formula, symmetry, method, result
Bi4GeTe7, P-3m1, r2SCAN+rVV10, "lowest optical vibration at Γ 12 cm⁻¹; highest vibration at Γ, with the longitudinal shift 153 cm⁻¹"
V3K3O8, #164, r2SCAN+U, lowest optical vibration at Γ 61 cm⁻¹
CrO(PO4), P4/n, r2SCAN+rVV10, lowest optical vibration at Γ 152 cm⁻¹
FeCa2O3Cl, #129, DFT (r2SCAN), lowest optical vibration at Γ 53 cm⁻¹
In7Te10, #155, r2SCAN+rVV10, "lowest optical vibration at Γ 24 cm⁻¹; highest vibration at Γ, with the longitudinal shift 198 cm⁻¹; largest principal static permittivity 13.8"
In6ZnBa, #123, DFT (r2SCAN), "lowest optical vibration at Γ -30 cm⁻¹; highest vibration at Γ, without the longitudinal shift 172 cm⁻¹"
FeLaCaSbO6, #4, r2SCAN+U, lowest optical vibration at Γ 91 cm⁻¹
stannite-type ZnCu2SiTe4, -, r2SCAN+rVV10, "lowest optical vibration at Γ 55 cm⁻¹; highest vibration at Γ, with the longitudinal shift 358 cm⁻¹; mean frequency of the polar vibrations 180 cm⁻¹"